Simulation summary

Crystal; Space group; Functional; Result
tetragonal FeRuAl2; No. 123; DFT-r2SCAN; "Fe–Al nearest-neighbor distance 2.56 Å; Ru–Al nearest-neighbor distance 2.56 Å"
Cs3ZrOF5; I4mm; r²SCAN shifted to the HSE06 gap; "refractive index at 589 nm (E ⊥ c) 1.53; refractive index along the c axis at 589 nm 1.60"
tetragonal Sr2Au4In3Sn; No. 115; DFT-r2SCAN; "Au–In nearest-neighbor distance 2.70 Å; Au–Sn nearest-neighbor distance 2.81 Å; Sr–Au nearest-neighbor distance 3.60 Å"
SrCuMgF6; P-31c; DFT-r2SCAN; mh (∥ ab) 36 m_0
tetragonal Ba5In2Ge; No. 140; DFT-r2SCAN; "Ba 5p PDOS per atom integrated over occupied states 6.0; barium 5p band centre (filled states only, Fermi level at zero) -14.29 eV; In 5s PDOS per atom integrated over occupied states 1.5; indium 5s band centre (filled states only, Fermi level at zero) -5.07 eV; In 5p PDOS per atom integrated over occupied states 3.1; indium 5p band centre (filled states only, Fermi level at zero) -1.04 eV"
hexagonal Sc6RhSe2; No. 189; DFT-r2SCAN; "ε2 at 0.5 eV excluding the intraband (Drude) term 60; ε2 at 0.75 eV excluding the intraband (Drude) term 42; ε2 at 1 eV excluding the intraband (Drude) term 28; ε2 at 1.25 eV excluding the intraband (Drude) term 32; ε2 at 1.5 eV excluding the intraband (Drude) term 25; ε2 at 2 eV excluding the intraband (Drude) term 15"
orthorhombic NaNiIrO4; No. 74; r²SCAN+U; "electron DOS effective mass 1.1 m_0; effective density of states at the conduction band edge at 300 K 2.8e+19 cm⁻³; energy separation to the next conduction band of the same spin 0.23 eV; energy offset to the CBM of the other spin channel 2.38 eV; effective mass of a hole (m*h) 1.7 m_0; m*_DOS,h 6.2 m_0"
cubic Ho3Ni6Al2; No. 229; DFT-r2SCAN; "Bader volume averaged over Ho sites 17.7 Å³; Bader volume averaged over Ni sites 16.2 Å³; Bader volume averaged over Al sites 10.8 Å³"
monoclinic Rb3Y2ScS6; No. 12; r²SCAN+rVV10; "C11 96.6 GPa; C12 27.0 GPa; C13 28.3 GPa; C22 96.7 GPa; C23 28.3 GPa; C33 92.5 GPa"
hexagonal Ti4AuInC2; No. 187; DFT-r2SCAN; K0 152 GPa
tetragonal MgZrBi; No. 129; DFT-r2SCAN; "4d-projected local density of states at the Fermi level per eV per zirconium atom 0.62; 6s-projected local density of states at the Fermi level per eV per bismuth atom 0.001; 6p-projected local density of states at the Fermi level per eV per bismuth atom 0.044"
rhombohedral RbPb2PuO6; No. 146; DFT-r2SCAN; electron effective mass m* 30.00 m_0